Computed values

MgTcF6 (space group No. 148), at 20 GPa
functional: r²SCAN
remark: doubtful: two programs disagree under PBEsol
density of states within about 0.2 eV of the Fermi energy: 1.820 states/eV per atom

Rh7Sn3 (space group No. 12), under uniaxial strain of -1.5% in the [010] direction
functional: WC
density of states within about 0.2 eV of the Fermi energy: 0.668 states/eV per atom

CaYZn2Ga2 (space group No. 164)
functional: r²SCAN-L
density of states within about 0.2 eV of the Fermi energy: 0.402 states/eV per atom

VNb (space group No. 25)
functional: HSE06
remark: doubtful: it relaxed to a cell whose proportions differ from the given one's by over 8%
density of states within about 0.2 eV of the Fermi energy: 1.095 states/eV per atom

Ti7Ru (space group No. 139)
functional: LDA (VWN)
density of states within about 0.2 eV of the Fermi energy: 1.770 states/eV per atom

InTa3Bi5 (space group No. 191)
functional: LAK
density of states within about 0.2 eV of the Fermi energy: 0.511 states/eV per atom

MnPdPtNi (space group No. 47), with the lattice vectors of MnCoPtNi
functional: GGA-PBEsol
remark: doubtful
density of states within about 0.2 eV of the Fermi energy: 0.927 states/eV per atom
mean Fermi velocity ⟨vF⟩: 3.140 10⁵ m/s
DOS spin polarization near EF: 18.97 %

NbMo5Ir2 (space group No. 115)
functional: r²SCAN
density of states within about 0.2 eV of the Fermi energy: 1.059 states/eV per atom

MoW6 (space group C2/m), at 6 GPa
functional: optB88-vdW
density of states within about 0.2 eV of the Fermi energy: 0.506 states/eV per atom

Zr2Ru3PdSi2Ge (space group No. 38)
functional: BEEF-vdW
remark: doubtful: the average over energy may be far from the value at the Fermi level itself, and can even change the other way
density of states within about 0.2 eV of the Fermi energy: 0.684 states/eV per atom

MoSnPtS6 (space group P3m1)
functional: LDA
density of states within about 0.2 eV of the Fermi energy: 0.189 states/eV per atom

AgNiAl2 (space group Pmma)
functional: LDA
density of states within about 0.2 eV of the Fermi energy: 0.309 states/eV per atom